Calculated properties

crystal & space group & system & theory & result & expt. \\
\hline
Ga$_{3}$As$_{2}$Sb & Imm2 & - & PBEsol & lattice constant a 4.113 Å; lattice constant b 12.33 Å; lattice constant c 5.806 Å; density 5.425 g/cm³; mean distance to the nearest neighbour 2.480 Å; shortest distance between two atoms 2.455 Å & - \\
Sc$_{2}$CSe & P3m1 & - & PBE & lattice constant a 3.821 Å; lattice constant c 6.771 Å; density 3.509 g/cm³; mean distance to the nearest neighbour 2.246 Å; shortest distance between two atoms 2.059 Å & - \\
high quartz (SiO$_{2}$) & - & - & PBEsol & lattice constant a 5.107 Å; lattice constant c 5.588 Å; density 2.372 g/cm³; mean distance to the nearest neighbour 1.625 Å; mean distance from Si to its 4 nearest neighbours 1.625 Å & a = 5, c = 5.5 Å (β-quartz), density 2.533 g/cm³ (high quartz (hexagonal, called α in source), high-temperature form) \\
LiBa$_{3}$N & P6$_{3}$/mmc & aluminum incorporated on the lithium sublattice, 1 in every 6 substituted & r2SCAN & lattice constant a 8.150 Å; lattice constant c 6.846 Å; mean distance from the doped site to its 12 nearest neighbours 4.084 Å; change in volume per atom -3.179 % & - \\
Cu$_{6}$AlSn & Pmm2 & - & PBEsol & lattice constant a 4.234 Å; lattice constant b 5.311 Å; lattice constant c 4.587 Å & - \\
CdGeO$_{3}$ & R$\bar{3}$c & silicon incorporated on the germanium sublattice, 1 in every 8 substituted & r2SCAN & lattice constant a 5.249 Å; lattice constant c 12.86 Å; mean distance from the doped site to its 6 nearest neighbours 1.831 Å; change in volume per atom -1.407 % & - \\
ScCuSi & P$\bar{6}$2m & - & PBEsol & lattice constant a 6.319 Å; lattice constant c 3.905 Å; density 5.039 g/cm³; mean distance to the nearest neighbour 2.537 Å; mean distance from Cu to its 12 nearest neighbours 2.758 Å & a = 6.426, c = 3.922 Å (Fe2P type, X-ray powder diffraction), density 4.85 g/cm³ (Fe2P type, X-ray density, X-ray powder diffraction) \\
GaAl$_{3}$PSb$_{2}$As & Pm & tellurium incorporated on the antimony sublattice (next to 4 Al), 1 in every 8 substituted & r2SCAN & lattice constant a 6.768 Å; lattice constant b 4.151 Å; lattice constant c 7.212 Å; mean distance from the doped site to its 4 nearest neighbours 2.742 Å; change in volume per atom 0.462 % & - \\
Sc$_{2}$GaN$_{3}$ & Immm & - & PBE & lattice constant a 3.143 Å; lattice constant b 4.515 Å; lattice constant c 9.324 Å; density 5.061 g/cm³; mean distance to the nearest neighbour 2.193 Å; shortest distance between two atoms 2.182 Å & - \\
Ta$_{3}$AlC$_{2}$ & P6$_{3}$/mmc & silicon incorporated on the aluminum sublattice, 1 in every 8 substituted & LDA & lattice constant a 3.067 Å; lattice constant c 18.89 Å; mean distance from the doped site to its 12 nearest neighbours 2.918 Å; change in volume per atom -0.453 % & - \\
tetragonal CsHF$_{2}$ & - & oxygen incorporated on the fluorine sublattice, 1 in every 16 substituted & PBEsol & lattice constant a 6.126 Å; lattice constant c 7.663 Å; mean distance from the doped site to its nearest neighbour 1.090 Å; change in volume per atom 0.376 % & - \\
GeSi$_{2}$C$_{2}$Sn & P3m1 & phosphorus incorporated on the silicon sublattice (next to 4 C), 1 in every 8 substituted & PBEsol & lattice constant a 3.513 Å; lattice constant c 8.676 Å; mean distance from the doped site to its 4 nearest neighbours 2.151 Å; change in volume per atom 1.857 % & - \\